formula; system; method; E_mix (reference: HfSnS₂Se₂ and HfSnTe₂Se₂ sheets of the same type) [meV/atom]
Hf₂Sn₂Te₃SSe₄; ultrathin sheet; SevenNet-l3i5 (machine-learned potential); -12.90